DFT results

| formula | space group | functional | remark | net magnetization [μB per atom] |
|---|---|---|---|---|
| Na2Ti2NbTe5 | No. 25 | r2SCAN | - | 0.00 |
| BaGa2TiO6 | No. 15 | r2SCAN | - | 0.00 |
| CuZn2MnInO5 | R3m | r2SCAN+U | - | 0.00 |
| MgRu | No. 5 | r2SCAN | - | 0.00 |
| Mn4OsIrPd4 | No. 38 | r2SCAN | the magnetic order is undecided | 0.07 |
| MgPt7 | No. 225 | r2SCAN | - | 0.00 |
| HfV2Co | No. 160 | r2SCAN | - | 0.25 |
| Ti2CrCoAs2 | No. 11 | optB88-vdW | - | 0.00 |